First-principles data

Formula	Theory	Remark	Lowest hopping diffusion barrier [eV]
single zinc adatom supported on monolayer HfS₂ in the 1T phase	r2SCAN+rVV10	this method missed its lab check on barriers	0.041